| formula | symmetry | case | method | result | experiment |
|---|---|---|---|---|---|
| Fe5GaB2 | I4/mcm | double counting: fixed, kelvin: 600 | r2SCAN+DMFT at 600 K with a fixed double counting, paramagnetic | paramagnetic DMFT band gap 0.0 eV | - |
| Hf2MnCo3 | R-3m | double counting: fixed, kelvin: 1200 | r2SCAN+DMFT at 1200 K with a fixed double counting, paramagnetic | paramagnetic DMFT band gap 0.0 eV; highest DMFT-calculated instantaneous local moment along the quantization axis 2.50 μ_B | - |
| Co3Ni2Pt | C2 | double counting: fixed, kelvin: 600 | r2SCAN+DMFT at 600 K with a fixed double counting, paramagnetic | paramagnetic DMFT band gap 0.0 eV | - |
| TaCo2Zn | Fm-3m | double counting: fixed, kelvin: 600 | r2SCAN+DMFT at 600 K with a fixed double counting, paramagnetic | paramagnetic DMFT band gap 0.0 eV | - |
| CoNi12Ga2Sb | I4/mmm | double counting: fixed, kelvin: 600 | r2SCAN+DMFT at 600 K with a fixed double counting, paramagnetic | paramagnetic DMFT band gap 0.0 eV | - |
| MnAs | Fm-3m | double counting: fixed, kelvin: 600 | r2SCAN+DMFT at 600 K with a fixed double counting, paramagnetic | paramagnetic DMFT band gap 0.0 eV; DMFT long-time local moment along one axis in the paramagnetic state, maximum over sites 3.59 μ_B; highest DMFT-calculated instantaneous local moment along the quantization axis 3.75 μ_B | MnAs (P63/mmc): band gap 0 eV (metallic, no gap) |
| Co2TiSi | Fm-3m | double counting: fixed, kelvin: 600 | r2SCAN+DMFT at 600 K with a fixed double counting, paramagnetic | paramagnetic DMFT band gap 0.0 eV | - |
| YMnB2 | Pnma | j: 0.95, double counting: fixed, kelvin: 600 | r2SCAN+DMFT at 600 K with J = 0.95 eV and a fixed double counting, paramagnetic | paramagnetic DMFT band gap 0.0 eV; highest DMFT-calculated instantaneous local moment along the quantization axis 2.80 μ_B | - |
| Gd2V2O2Se3 | P63/mmc | double counting: following, kelvin: 600 | r2SCAN+DMFT at 600 K, paramagnetic | paramagnetic DMFT band gap 1.8 eV; DMFT long-time local moment along one axis in the paramagnetic state, maximum over sites 2.94 μ_B; highest DMFT-calculated instantaneous local moment along the quantization axis 3.05 μ_B | - |
| Fe2Co3Al | P-3m1 | double counting: fixed, kelvin: 600 | r2SCAN+DMFT at 600 K with a fixed double counting, paramagnetic | paramagnetic DMFT band gap 0.0 eV; DMFT long-time local moment along one axis in the paramagnetic state, maximum over sites 2.49 μ_B; highest DMFT-calculated instantaneous local moment along the quantization axis 2.73 μ_B | - |
| Hf2FeCo5B2 | P4/mbm | double counting: fixed, kelvin: 600 | r2SCAN+DMFT at 600 K with a fixed double counting, paramagnetic | paramagnetic DMFT band gap 0.0 eV; DMFT long-time local moment along one axis in the paramagnetic state, maximum over sites 2.58 μ_B; highest DMFT-calculated instantaneous local moment along the quantization axis 2.79 μ_B | - |
| iron palladium | P2/m | double counting: fixed, kelvin: 600 | r2SCAN+DMFT at 600 K with a fixed double counting, paramagnetic | paramagnetic DMFT band gap 0.0 eV; DMFT long-time local moment along one axis in the paramagnetic state, maximum over sites 2.67 μ_B; highest DMFT-calculated instantaneous local moment along the quantization axis 2.85 μ_B | - |
| Rb2NaRuBr6 | P21/c | double counting: following, kelvin: 600 | PBEsol+DMFT at 600 K, paramagnetic | paramagnetic DMFT band gap 0.4 eV; DMFT long-time local moment along one axis in the paramagnetic state, maximum over sites 0.90 μ_B; highest DMFT-calculated instantaneous local moment along the quantization axis 1.47 μ_B | - |
| V6Ni16Si7 | Fm-3m | double counting: fixed, kelvin: 600 | r2SCAN+DMFT at 600 K with a fixed double counting, paramagnetic | paramagnetic DMFT band gap 0.0 eV; mass renormalisation factor within DMFT 1.49 | - |
| Fe2Pt | I4/mmm | double counting: fixed, kelvin: 600 | r2SCAN+DMFT at 600 K with a fixed double counting, paramagnetic | paramagnetic DMFT band gap 0.0 eV | - |
| TiFeCo2 | P4/mmm | double counting: fixed, kelvin: 600 | r2SCAN+DMFT at 600 K with a fixed double counting, paramagnetic | paramagnetic DMFT band gap 0.0 eV; DMFT long-time local moment along one axis in the paramagnetic state, maximum over sites 2.42 μ_B; highest DMFT-calculated instantaneous local moment along the quantization axis 2.68 μ_B | - |
| KTi3Mo10S26 | P-6 | double counting: fixed, kelvin: 600 | r2SCAN+DMFT at 600 K with a fixed double counting, paramagnetic | paramagnetic DMFT band gap 0.0 eV; mass renormalisation factor within DMFT 1.16 | - |
| Co2IrPd6Pt | P4/mmm | double counting: fixed, kelvin: 600 | r2SCAN+DMFT at 600 K with a fixed double counting, paramagnetic | paramagnetic DMFT band gap 0.0 eV; mass renormalisation factor within DMFT 1.49; Sommerfeld parameter γ per f.u. in dynamical mean-field theory (DMFT) 60.4 mJ/(mol K²); DMFT long-time local moment along one axis in the paramagnetic state, maximum over sites 0.78 μ_B; highest DMFT-calculated instantaneous local moment along the quantization axis 1.66 μ_B | - |
| Sr2LaV2O7 | I4/mmm | double counting: following, kelvin: 600 | r2SCAN+DMFT at 600 K, paramagnetic | paramagnetic DMFT band gap 0.0 eV | - |
| Lu4Co7Ga | R-3m | double counting: fixed, kelvin: 600 | r2SCAN+DMFT at 600 K with a fixed double counting, paramagnetic | paramagnetic DMFT band gap 0.0 eV | - |
| V2SiO4 | Fd-3m | double counting: following, kelvin: 600 | r2SCAN+DMFT at 600 K, paramagnetic | paramagnetic DMFT band gap 2.6 eV; DMFT long-time local moment along one axis in the paramagnetic state, maximum over sites 2.87 μ_B; highest DMFT-calculated instantaneous local moment along the quantization axis 2.95 μ_B | - |
| Co4IrPt4 | Cmcm | double counting: fixed, kelvin: 600 | r2SCAN+DMFT at 600 K with a fixed double counting, paramagnetic | paramagnetic DMFT band gap 0.0 eV | - |
| vanadium(II) phosphate | P21/c | double counting: following, kelvin: 600 | r2SCAN+DMFT at 600 K, paramagnetic | paramagnetic DMFT band gap 4.1 eV; DMFT long-time local moment along one axis in the paramagnetic state, maximum over sites 2.95 μ_B; highest DMFT-calculated instantaneous local moment along the quantization axis 3.01 μ_B | - |
| Fe4CoAs4 | I4/m | double counting: fixed, kelvin: 600 | r2SCAN+DMFT at 600 K with a fixed double counting, paramagnetic | paramagnetic DMFT band gap 0.0 eV; DMFT long-time local moment along one axis in the paramagnetic state, maximum over sites 1.12 μ_B | - |